A neutral hafnium vacancy in Hf3RhCo2Al3 [P31m] (supercell size: 27 atoms) was studied in HISS, where its near-Fermi-level density of states (DOS, window half-width ≈ 0.4 eV) equals 0.412 states/eV per atom. Within PBEsol+SOC, MnCo4Ge6 [I-42m] is found to have a near-Fermi-level density of states (DOS, window half-width ≈ 0.4 eV) of 0.427 states/eV per atom, a max. atomic spin moment m_s of 3.824 μB and a magnitude of the largest atomic orbital magnetic moment of 0.009 μB. Within r²SCAN, CuSbF6 [P-31c] is found to have a near-Fermi-level density of states (DOS, window half-width ≈ 0.4 eV) of 0.552 states/eV per atom. A nitrogen substitutional on carbon (next to 4 Sn) in GeSiCSn [Pmm2] (site fraction 1/8) was studied in HSE06, where its near-Fermi-level density of states (DOS, window half-width ≈ 0.4 eV) equals 0.127 states/eV per atom. Within LDA+U, neutral oxygen in an interstitial position in MoPd2 [I4/mmm] (supercell size: 27 atoms) is found to have a near-Fermi-level density of states (DOS, window half-width ≈ 0.4 eV) of 0.782 states/eV per atom. Within r2SCAN+D3(BJ), a calcium substitutional on hafnium in 1T-HfTe2 [P-3m1] (site fraction 1/9) is found to have a near-Fermi-level density of states (DOS, window half-width ≈ 0.4 eV) of 0.259 states/eV per atom. Within HSE03, W4PtCuAl10 [I4/mmm] is found to have a near-Fermi-level density of states (DOS, window half-width ≈ 0.4 eV) of 0.252 states/eV per atom, a Hill-averaged shear modulus G_H of 101.4 GPa, a VRH Young's modulus of 253.7 GPa, a C11 of 351.1 GPa, a C12 of 89.44 GPa and a C13 of 82.28 GPa. Within LDA, a ruthenium substitutional on rhodium in Y2Ir3Rh [R-3m] (site fraction 1/4) is found to have a near-Fermi-level density of states (DOS, window half-width ≈ 0.4 eV) of 0.795 states/eV per atom. A neutral titanium vacancy (site 1 of 3) in Ti5Ta2Nb [Fmm2] (supercell size: 32 atoms) was studied in HSE06, where its near-Fermi-level density of states (DOS, window half-width ≈ 0.4 eV) equals 0.971 states/eV per atom. Within GGA-PBEsol, a bismuth substitutional on tellurium (4-fold site) in SnAsTe3 [P-1] (site fraction 1/18) is found to have a near-Fermi-level density of states (DOS, window half-width ≈ 0.4 eV) of 0.337 states/eV per atom. A neutral In vacancy (7-fold site) in Ba3Mg2In7 [C2/m] (36-atom cell) was studied in HSE06, where its near-Fermi-level density of states (DOS, window half-width ≈ 0.4 eV) equals 0.403 states/eV per atom. Within r²SCAN, Ga substituting for Si (site 4 of 4) in WSi4C5 [R3m] (1 in 16) (remark: doubtful: the cells may differ in a second way, such as a distortion that only some of them made, so their differences needn't come from the stated change) is found to have a near-Fermi-level density of states (DOS, window half-width ≈ 0.4 eV) of 0.193 states/eV per atom. A tin substitutional on antimony in Ba2NiSbO6 [Fm-3m] (site fraction 1/4) was studied in v2-sregTM, where its near-Fermi-level density of states (DOS, window half-width ≈ 0.4 eV) equals 0.248 states/eV per atom. SrMgAl3 [I-4m2] was studied in r²SCAN, where its near-Fermi-level density of states (DOS, window half-width ≈ 0.4 eV) equals 0.276 states/eV per atom. Pd2ZrSi2 [I4/mmm] was studied in MS-B86bl, where its near-Fermi-level density of states (DOS, window half-width ≈ 0.4 eV) equals 0.489 states/eV per atom. Within GGA-PBEsol, Ti4Mn3Fe [P4/mmm] is found to have a near-Fermi-level density of states (DOS, window half-width ≈ 0.4 eV) of 0.995 states/eV per atom, a spin polarization near E_F of -29.43 % and a max. atomic spin moment m_s of 0.873 μB.